Within OFR2, Rb2SnCl4I2 [I4/mmm] is found to have a R(589 nm) of 13.14 %, an optical constant n at 589 nm of 2.126, an absorption index k at 589 nm of 0.135, an optical constant n at 193 nm of 2.034 and an absorption index k at 193 nm of 0.929.
Within PBEsol, Sn3GeTe4 [P2/c] (-3% uniaxial strain along [001]) is found to have a R(589 nm) of 77.48 %, an optical constant n at 589 nm of 2.625, an absorption index k at 589 nm of 5.787, an optical constant n at 193 nm of 1.452 and an absorption index k at 193 nm of 2.183.
Within PBEsol, Pt4Ag3Sn [I4/mmm] (+1.2% (110) biaxial strain) is found to have a R(589 nm) of 57.50 %, an optical constant n at 589 nm of 2.627, an absorption index k at 589 nm of 3.401, an optical constant n at 193 nm of 1.556 and an absorption index k at 193 nm of 1.679.
Within PBEsol, Pb2TcO4 [I4/mmm] is found to have a R(589 nm) of 27.71 %, an optical constant n at 589 nm of 2.773, an absorption index k at 589 nm of 1.053, an optical constant n at 193 nm of 1.855 and an absorption index k at 193 nm of 1.865.
MnFe4Pd2Ni [P4/mmm] (uniaxial ε_[100] = +2.4%, ε⊥ = 0) was studied in PBEsol, where its R(589 nm) equals 63.82 %, its optical constant n at 589 nm equals 2.990, its absorption index k at 589 nm equals 4.140, its optical constant n at 193 nm equals 1.035 and its absorption index k at 193 nm equals 1.884.
Within PBEsol, SnCdSSe [P2/m] (-1.6% biaxial strain in the (001) plane) is found to have a R(589 nm) of 41.98 %, an optical constant n at 589 nm of 3.721, an optical constant n at 193 nm of 1.005 and an absorption index k at 193 nm of 1.894.
Ni5TlAs [P4/mmm] (on the lattice of Ni5AlAs) was studied in PBEsol, where its R(589 nm) equals 62.53 %, its optical constant n at 589 nm equals 2.238, its absorption index k at 589 nm equals 3.661, its optical constant n at 193 nm equals 1.961 and its absorption index k at 193 nm equals 1.623.
Zr2MoSi2 [P4/mbm] (+3.6% [110]/[001] shear strain) was studied in PBEsol, where its R(589 nm) equals 54.93 %, its optical constant n at 589 nm equals 3.777, its absorption index k at 589 nm equals 3.271, its optical constant n at 193 nm equals 2.318 and its absorption index k at 193 nm equals 2.494.